Simulation summary

When LaCeIr2Ga6 (space group Amm2) is calculated with LAK, the computed bandgap is 0.0 eV.
When Al$_{2}$Ga$_{2}$InP$_{5}$ (space group Imm2) is calculated with r2SCAN, the hole effective mass (harmonic mean over directions) is 0.316 m0.
We ran r2SCAN+rVV10 on Ni$_{2}$RhZn$_{3}$ (space group P4/mmm) and found that its density of states N(E) averaged over approximately E$_{F}$ ± 0.2 eV is 0.328 states/eV per atom.
We ran PBEsol on CMoNNb (space group P2$_{1}$/m) and found that its formation energy is -0.5 eV/atom.
We ran HSE12 on BaLaZn$_{4}$ (space group F$\bar{4}$3m) and found that its atomic volume is 24 Å³/atom.
We ran rVV10 on hafnium(IV) sulfide (space group R$\bar{3}$m) and found that its atomic volume is 23 Å³/atom.
We ran HSE06 on BaMgZnGa2 (space group I-4m2) (-1% uniaxial strain along [110]) and found that its atomic volume is 24 Å³/atom.
When BaZnIn3 (space group I-4m2) is calculated with PBEsol, the atomic volume is 27 Å³/atom.
When CdMgS$_{3}$Zn (space group R3m) (+2% [11$\bar{2}$0] uniaxial strain) is calculated with HSE06, the computed bandgap is 2.8 eV.
When O$_{4}$TiW (space group Imm2) is calculated with PBEsol, the Debye temperature Θ$_{D}$ from the average sound velocity is 334.9 K.
We ran HSE06 on Nb4Cr (space group R-3m) and found that its second-order elastic constant C$_{33}$ is 229.5 GPa, its second-order elastic constant C$_{44}$ is 79.66 GPa, its ν$_{H}$ is 0.379, its longitudinal wave velocity of the polycrystalline aggregate is 5.524 km s⁻¹, its transverse elastic wave velocity in the polycrystal is 2.441 km s⁻¹ and its Debye temperature Θ$_{D}$ from the average sound velocity is 322.0 K.
When Ag3In2I5 (space group C2/m) is calculated with r2SCAN, the formation energy is -0.5 eV/atom.